Formula  Space group  System  Theory  Remark  Result
rhombohedral W3Mo  R-3m, no. 166  -  r²SCAN  -  electronic density of states near the Fermi level (within about 0.4 eV) 0.463 states/eV per atom; highest Γ-point phonon frequency of the simulation cell 236.8 cm-1
tetragonal Cr2FeCoAl8  I4/mmm, no. 139  -  AM05  not the ground state  electronic density of states near the Fermi level (within about 0.4 eV) 0.523 states/eV per atom; DOS spin polarization near EF -5.68 %; maximum atom-resolved spin moment 1.795 Bohr magnetons
triclinic HfScAu8Zn2  P-1, no. 2  under 1.5 GPa pressure  HSE06  -  electronic density of states near the Fermi level (within about 0.4 eV) 0.281 states/eV per atom
monoclinic Au2SbTe  Cm, no. 8  -  r²SCAN  -  electronic density of states near the Fermi level (within about 0.4 eV) 0.423 states/eV per atom